First-principles data

Q: What does r2SCAN give for AgTiNbO5 in P21/m?
A: The volume is 13.8 Å³/atom.

Q: What does r2SCAN+rVV10 give for a (001) slab of tetragonal Nb2S in P4/nmm?
A: The work function is 4.17 eV.

Task: estimate the r2SCAN result for a (100) slab of orthorhombic KGdOF2 in Pnma.
Answer: ionization potential 4.54 eV

Task: estimate the r2SCAN result for orthorhombic ScW2B4 in Immm.
Answer: magnetic moment 0.00 μB/atom

Q: What does r2SCAN+rVV10, with faces that a learned potential relaxed and DFT didn't give for tetragonal KPt2In2 in I4/mmm (face: (0 0 1))?
A: The formation energy of a 5 nm particle, from slabs that a learned potential relaxed and DFT didn't is -0.265 eV per atom.

Q: What does r2SCAN give for monoclinic La2LuThN4 in P2/m?
A: The formation energy is -1.70 eV/atom.

Q: What does r2SCAN give for a (110) slab of tetragonal Ru3Nb5O16 in P-421m?
A: The surface energy is 1.18 J/m2.

Q: What does r2SCAN give for rhombohedral TiB31CN31 in R3m?
A: The volume is 6.1 Å³/atom.

Task: estimate the PBEsol result for the (130) surface of CaHf4N6 in Cmcm.
Answer: ionization potential 3.88 eV

Task: estimate the r2SCAN+U result for MoSi2O7 in Cc.
Answer: magnetic moment 0.00 μB/atom

Task: estimate the r2SCAN result for orthorhombic Ta8SbSe in Pmm2.
Answer: density 14.69 g/cm³, energy above competing phases 177 meV/atom, cohesive energy 6.95 eV/atom and states at Fermi level 0.61 per eV per atom

Task: estimate the PBEsol result for a (101) slab of C16 CuAl2.
Answer: surface energy 1.32 J/m2

Q: What does r2SCAN+rVV10 give for tetragonal DyOCl in P4/nmm?
A: The bulk modulus is 93 GPa.

Task: estimate the LDA result for trigonal Pt2Ti5N4 in P-3m1.
Answer: magnetic moment 0.00 μB/atom

Q: What does PBE0 give for hexagonal WO3 in P63cm?
A: The magnetic moment is 0.00 μB/atom.

Task: estimate the r2SCAN result for tetragonal Sr10Ca2Ga4Al10O32Te in I-4.
Answer: formation energy -3.04 eV/atom